Computed values

crystal & space group & system & theory & remark & result \\
\hline
purple plague (AuAl2) & Fm-3m & r2SCAN structure & r2SCAN + Boltzmann transport with a constant mean free path & this method missed its lab check & Hall carrier density at 295 K from the absolute value of the average Hall coefficient 3.19 ×10²² cm⁻³; Hall mobility per nanometre of carrier mean free path (T = 295 K) 1.92 cm2/V·s \\
La3Ta2N6 & I4/mmm & r2SCAN structure & LAK + Boltzmann transport with a constant mean free path & the same calculation in r2SCAN missed its lab check; so anisotropic that a polycrystal's value can lie far from the mean; numerically unsure, as it hardly conducts in one direction & Hall carrier density at 295 K from the absolute value of the average Hall coefficient 0.249 ×10²² cm⁻³ \\
hexagonal MoSn$_{2}$ & P6$_{2}$22 & r2SCAN-relaxed structure & LAK + Boltzmann transport with a constant mean free path & the same calculation in r2SCAN missed its lab check; so anisotropic that a polycrystal's value can lie far from the mean & Hall carrier density at 295 K from the absolute value of the average Hall coefficient 1.09 ×10²² cm⁻³; Hall mobility per nanometre of carrier mean free path (T = 295 K) 1.91 cm2/V·s \\
orthorhombic Rb$_{2}$Au$_{3}$ & Immm & relaxed using the r2SCAN functional, a the shortest axis and c the longest & LAK + Boltzmann transport with a constant mean free path & the same calculation in r2SCAN missed its lab check; so anisotropic that a polycrystal's value can lie far from the mean & Hall carrier density at 295 K from the absolute value of the average Hall coefficient 1.44 ×10²² cm⁻³; Hall mobility per nanometre of carrier mean free path (T = 295 K) 1.40 cm2/V·s \\
orthorhombic Ca$_{7}$Tl$_{3}$N$_{2}$ & Cmmm & DFT-r2SCAN optimised structure, c$_{0}$ < a$_{0}$ < b$_{0}$ & r2SCAN with spin–orbit coupling + Boltzmann transport with a constant mean free path & the same calculation in r2SCAN missed its lab check; may not be converged; so anisotropic that a polycrystal's value can lie far from the mean & Hall carrier density at 295 K from the absolute value of the average Hall coefficient 1.07 ×10²² cm⁻³; Hall mobility per nanometre of carrier mean free path (T = 295 K) 2.13 cm2/V·s \\
V3Zn2N & P4132 & r2SCAN structure & r2SCAN + Boltzmann transport with a constant mean free path & this method missed its lab check & Hall carrier density at 295 K from the absolute value of the average Hall coefficient 0.299 ×10²² cm⁻³; Hall mobility per nanometre of carrier mean free path (T = 295 K) 4.67 cm2/V·s \\
orthorhombic RbAu$_{3}$Ga$_{2}$ & Pnma & relaxed using the r2SCAN functional, b the shortest axis and a the longest & LAK + Boltzmann transport with a constant mean free path & the same calculation in r2SCAN missed its lab check; so anisotropic that a polycrystal's value can lie far from the mean & Hall carrier density at 295 K from the absolute value of the average Hall coefficient 1.38 ×10²² cm⁻³; Hall mobility per nanometre of carrier mean free path (T = 295 K) 1.44 cm2/V·s \\
pyrite-type OsO$_{2}$ & - & r2SCAN-relaxed structure & HSE06 + Boltzmann transport with a constant mean free path & the same calculation in r2SCAN missed its lab check & Hall carrier density at 295 K from the absolute value of the average Hall coefficient 0.882 ×10²² cm⁻³; Hall mobility per nanometre of carrier mean free path (T = 295 K) 4.30 cm2/V·s \\
tetragonal BaZn$_{2}$Si$_{2}$ & I4/mmm & r2SCAN-relaxed structure & r2SCAN + Boltzmann transport with a constant mean free path & this method missed its lab check & Hall carrier density at 295 K from the absolute value of the average Hall coefficient 0.985 ×10²² cm⁻³; Hall mobility per nanometre of carrier mean free path (T = 295 K) 2.22 cm2/V·s \\
LiPdAl2 & Fm-3m & r2SCAN structure & r2SCAN with spin–orbit coupling + Boltzmann transport with a constant mean free path & the same calculation in r2SCAN missed its lab check & Hall carrier density at 295 K from the absolute value of the average Hall coefficient 2.68 ×10²² cm⁻³; Hall mobility per nanometre of carrier mean free path (T = 295 K) 2.14 cm2/V·s \\
LaRu2Al2B & P4/mmm & r2SCAN structure & LAK + Boltzmann transport with a constant mean free path & the same calculation in r2SCAN missed its lab check & Hall carrier density at 295 K from the absolute value of the average Hall coefficient 1.02 ×10²² cm⁻³; Hall mobility per nanometre of carrier mean free path (T = 295 K) 2.54 cm2/V·s \\
hexagonal Zr$_{5}$Sn$_{3}$S & P6$_{3}$/mcm & r2SCAN-relaxed structure & HSE06 + Boltzmann transport with a constant mean free path & the same calculation in r2SCAN missed its lab check; so anisotropic that a polycrystal's value can lie far from the mean & Hall carrier density at 295 K from the absolute value of the average Hall coefficient 12.4 ×10²² cm⁻³; Hall mobility per nanometre of carrier mean free path (T = 295 K) 0.165 cm2/V·s \\
B2 ScCd & - & r2SCAN-relaxed structure & HSE06 + Boltzmann transport with a constant mean free path & the same calculation in r2SCAN missed its lab check & Hall carrier density at 295 K from the absolute value of the average Hall coefficient 4.28 ×10²² cm⁻³; Hall mobility per nanometre of carrier mean free path (T = 295 K) 1.21 cm2/V·s \\
Ti2Ga3 & P4/m & r2SCAN structure & LAK + Boltzmann transport with a constant mean free path & the same calculation in r2SCAN missed its lab check; the mean Hall coefficient's sign depends on the scattering that is assumed & Hall carrier density at 295 K from the absolute value of the average Hall coefficient 3.57 ×10²² cm⁻³; Hall mobility per nanometre of carrier mean free path (T = 295 K) 1.11 cm2/V·s \\
tetragonal TaTe$_{4}$ & P4/mcc & r2SCAN-relaxed structure & r2SCAN with spin–orbit coupling + Boltzmann transport with a constant mean free path & the same calculation in r2SCAN missed its lab check; without dispersion, so weakly bound layers or chains may lie too far apart; so anisotropic that a polycrystal's value can lie far from the mean & Hall carrier density at 295 K from the absolute value of the average Hall coefficient 0.428 ×10²² cm⁻³; Hall mobility per nanometre of carrier mean free path (T = 295 K) 3.42 cm2/V·s \\
LaIr2Ge2 & P4/nmm & r2SCAN structure & LAK + Boltzmann transport with a constant mean free path & the same calculation in r2SCAN missed its lab check; so anisotropic that a polycrystal's value can lie far from the mean & Hall carrier density at 295 K from the absolute value of the average Hall coefficient 1.81 ×10²² cm⁻³; Hall mobility per nanometre of carrier mean free path (T = 295 K) 2.12 cm2/V·s \\
tetragonal Pt$_{5}$SiSb & P4/mmm & r2SCAN-relaxed structure & LAK + Boltzmann transport with a constant mean free path & the same calculation in r2SCAN missed its lab check & Hall carrier density at 295 K from the absolute value of the average Hall coefficient 2.60 ×10²² cm⁻³; Hall mobility per nanometre of carrier mean free path (T = 295 K) 1.48 cm2/V·s \\
BaPtSi & P213 & r2SCAN structure & r2SCAN with spin–orbit coupling + Boltzmann transport with a constant mean free path & the same calculation in r2SCAN missed its lab check & Hall carrier density at 295 K from the absolute value of the average Hall coefficient 0.467 ×10²² cm⁻³; Hall mobility per nanometre of carrier mean free path (T = 295 K) 2.91 cm2/V·s \\
cubic RhBe & Pm$\bar{3}$m & r2SCAN-relaxed structure & LAK + Boltzmann transport with a constant mean free path & the same calculation in r2SCAN missed its lab check & Hall carrier density at 295 K from the absolute value of the average Hall coefficient 4.39 ×10²² cm⁻³; Hall mobility per nanometre of carrier mean free path (T = 295 K) 2.52 cm2/V·s \\
Na2PdH2 & I4/mmm & r2SCAN structure & PBEsol + Boltzmann transport with a constant mean free path & the same calculation in r2SCAN missed its lab check; so anisotropic that a polycrystal's value can lie far from the mean & Hall carrier density at 295 K from the absolute value of the average Hall coefficient 0.244 ×10²² cm⁻³; Hall mobility per nanometre of carrier mean free path (T = 295 K) 4.80 cm2/V·s \\
tetragonal LuPt$_{2}$Si$_{2}$ & I4/mmm & r2SCAN-relaxed structure & LAK + Boltzmann transport with a constant mean free path & the same calculation in r2SCAN missed its lab check & Hall carrier density at 295 K from the absolute value of the average Hall coefficient 4.36 ×10²² cm⁻³; Hall mobility per nanometre of carrier mean free path (T = 295 K) 1.27 cm2/V·s \\
tetragonal CaAu$_{2}$Ge$_{2}$ & I4/mmm & r2SCAN-relaxed structure & HSE06 + Boltzmann transport with a constant mean free path & the same calculation in r2SCAN missed its lab check & Hall carrier density at 295 K from the absolute value of the average Hall coefficient 8.09 ×10²² cm⁻³; Hall mobility per nanometre of carrier mean free path (T = 295 K) 0.535 cm2/V·s \\
NiAs-type RhBi & - & r2SCAN-relaxed structure & HSE06 + Boltzmann transport with a constant mean free path & the same calculation in r2SCAN missed its lab check; the lattice has imaginary phonons at 295 K in one or more functionals; the mean Hall coefficient's sign depends on the scattering that is assumed & Hall carrier density at 295 K from the absolute value of the average Hall coefficient 25.2 ×10²² cm⁻³; Hall mobility per nanometre of carrier mean free path (T = 295 K) 0.252 cm2/V·s \\
β-MoB & - & DFT-r2SCAN optimised structure, c$_{0}$ < a$_{0}$ < b$_{0}$ & PBEsol + Boltzmann transport with a constant mean free path & the same calculation in r2SCAN missed its lab check & Hall carrier density at 295 K from the absolute value of the average Hall coefficient 6.51 ×10²² cm⁻³; Hall mobility per nanometre of carrier mean free path (T = 295 K) 1.34 cm2/V·s \\
orthorhombic Pt$_{3}$Ge$_{2}$ & Cmcm & DFT-r2SCAN optimised structure, a$_{0}$ < c$_{0}$ < b$_{0}$ & r2SCAN with spin–orbit coupling + Boltzmann transport with a constant mean free path & the same calculation in r2SCAN missed its lab check & Hall carrier density at 295 K from the absolute value of the average Hall coefficient 8.91 ×10²² cm⁻³; Hall mobility per nanometre of carrier mean free path (T = 295 K) 0.504 cm2/V·s \\
hexagonal Zr$_{5}$AgPb$_{3}$ & P6$_{3}$/mcm & r2SCAN-relaxed structure & LAK + Boltzmann transport with a constant mean free path & the same calculation in r2SCAN missed its lab check; the mean Hall coefficient's sign depends on the scattering that is assumed; so anisotropic that a polycrystal's value can lie far from the mean & Hall carrier density at 295 K from the absolute value of the average Hall coefficient 4.74 ×10²² cm⁻³; Hall mobility per nanometre of carrier mean free path (T = 295 K) 0.573 cm2/V·s \\
dhcp La & P63/mmc & r2SCAN structure & PBEsol + Boltzmann transport with a constant mean free path & the same calculation in r2SCAN missed its lab check; the structure isn't fully relaxed; the lattice has imaginary phonons at 295 K in one or more functionals & Hall carrier density at 295 K from the absolute value of the average Hall coefficient 1.56 ×10²² cm⁻³; Hall mobility per nanometre of carrier mean free path (T = 295 K) 3.27 cm2/V·s \\
ZrCo3B2 & R-3m & r2SCAN structure & r2SCAN + Boltzmann transport with a constant mean free path & this method missed its lab check; the bands' parts of the mean Hall coefficient nearly cancel, so unequal scattering could change even its sign; so anisotropic that a polycrystal's value can lie far from the mean & Hall carrier density at 295 K from the absolute value of the average Hall coefficient 4.82 ×10²² cm⁻³; Hall mobility per nanometre of carrier mean free path (T = 295 K) 0.749 cm2/V·s \\
orthorhombic BaAu$_{2}$In$_{2}$ & Pnma & at the r2SCAN equilibrium geometry, lattice constants ordered b < a < c & LAK + Boltzmann transport with a constant mean free path & the same calculation in r2SCAN missed its lab check; so anisotropic that a polycrystal's value can lie far from the mean & Hall carrier density at 295 K from the absolute value of the average Hall coefficient 1.99 ×10²² cm⁻³; Hall mobility per nanometre of carrier mean free path (T = 295 K) 1.56 cm2/V·s \\
Ti5Si3 & P63/mcm & r2SCAN structure & PBEsol + Boltzmann transport with a constant mean free path & the same calculation in r2SCAN missed its lab check & Hall carrier density at 295 K from the absolute value of the average Hall coefficient 12.1 ×10²² cm⁻³; Hall mobility per nanometre of carrier mean free path (T = 295 K) 0.235 cm2/V·s \\
monoclinic Ni$_{3}$Te$_{2}$ & P2$_{1}$/m & at the r2SCAN equilibrium geometry, lattice constants ordered b < a < c & r2SCAN with spin–orbit coupling + Boltzmann transport with a constant mean free path & the same calculation in r2SCAN missed its lab check & Hall carrier density at 295 K from the absolute value of the average Hall coefficient 5.59 ×10²² cm⁻³; Hall mobility per nanometre of carrier mean free path (T = 295 K) 0.676 cm2/V·s \\
orthorhombic La$_{2}$Zn$_{5}$Pb & Cmcm & DFT-r2SCAN optimised structure, a$_{0}$ < c$_{0}$ < b$_{0}$ & r2SCAN + Boltzmann transport with a constant mean free path & this method missed its lab check; so anisotropic that a polycrystal's value can lie far from the mean & Hall carrier density at 295 K from the absolute value of the average Hall coefficient 2.70 ×10²² cm⁻³; Hall mobility per nanometre of carrier mean free path (T = 295 K) 0.855 cm2/V·s \\